Simulation summary

Task: estimate the r2SCAN+rVV10 result for the 180° domain wall on (100) in tetragonal PbTiO3 (remark: not checked against measurements).
Answer: calculated VBM–CBM gap (of a single domain, on the supercell's k-mesh) 2.04 eV, calculated VBM–CBM gap (with the walls, on the supercell's k-mesh) 2.04 eV, upward shift of the valence band top from its single-domain position -0.04 eV and ΔE_CBM (vs. single domain) -0.03 eV

Q: What does r2SCAN + Boltzmann transport with electron-phonon scattering give for rock-salt YP [Fm-3m] (remark: this method missed its lab check on Hall coefficients for a constant mean free path)?
A: The initial slope dρ_H/dB of the ordinary Hall resistivity at 295 K (negative if electron-like) is -20.7 ×10⁻¹⁰ m³/C and the phonon-limited Hall mobility μH at 295 K is 55 cm2/V·s.

Task: estimate the HSE06 on r2SCAN geometries result for an O atom (bonded to 3 In and 1 Ga; 3.62 Å from the defect) at interstitial H (charge +1; as a hydroxyl; nearest metals In at 2.7 Å, Ga at 2.7 Å, In at 2.7 Å, In at 2.8 Å and In at 2.9 Å) in a-InGaZnO (In:Ga:Zn = 4:1:1) (remark: such values missed their lab check; a learned potential made the glass).
Answer: ¹⁷O QCC (C_Q) -1.97 MHz

Q: What does r2SCAN+rVV10 give for wurtzite Al0.75Sc0.25N alloyed with B at 2.08% of the cation sites (fully relaxed Al35Sc12BN48 supercell, one special quasi-random structure)?
A: The clamped static relative permittivity perpendicular to the c axis is 9.27 and the static dielectric tensor component ε33 at fixed strain is 12.23.

Task: estimate the r2SCAN+rVV10 result for HfO2:Ti (Pca2₁, Ti on 12.5% of cation sites) ((001) film with εxx = εyy = +2% in the film plane, one quasirandom Hf28Ti4O64 supercell, monodomain, index 1 for the long axis, index 3 for the polarization direction relative to fluorite) (remark: not checked against measurements).
Answer: clamped-film piezoelectric coefficient d33,f along the film normal -9.00 pm/V

Q: What does ωB97X-D3(BJ) give for gaseous Mg(NMe2)(OH)⁻ (doublet, anion of: (dimethylamido)(hydroxo)magnesium)?
A: The Hirshfeld charge of the magnesium atom is 0.05 e, the net Hirshfeld charge on the dimethylamide ligand is -0.57 e, the Hirshfeld charge on the hydroxyl group is -0.48 e, the Hirshfeld spin on Mg is 0.84, the Hirshfeld α − β electron population of the N(CH₃)₂ fragment is 0.10 and the integrated spin density on the OH ligand (Hirshfeld partitioning) is 0.06.

Task: estimate the LAK on r2SCAN geometries result for an O atom (bonded to 3 In; 3.63 Å from the defect) at an O vacancy holding one H (charge +1; as H on metal; the missing O was bonded to 3 In; nearest metals In at 1.9 Å, In at 2.3 Å, In at 2.4 Å, In at 3.4 Å and In at 4.0 Å) in non-crystalline In2O3 (remark: such values missed their lab check; a learned potential made the glass).
Answer: ¹⁷O QCC (C_Q) 3.57 MHz

Q: What does HSE06 ΔSCF on r2SCAN+rVV10 geometries give for a surface Al atom (bonded to 3 O, and to N of the adsorbate; 0.3 Å above the adsorbate-free surface's top heavy atom; one of 2 alike) beside intact adsorbed SiMe2(NMe2)2 on clean (0001) face of Al2O3 in the alpha phase (at a coverage of 0.73/nm²) (remark: its lab check passed, but had no case like this; at best metastable, as a reacted form is lower)?
A: The Al 2p3/2 BE shift from the substrate signal is -0.34 eV.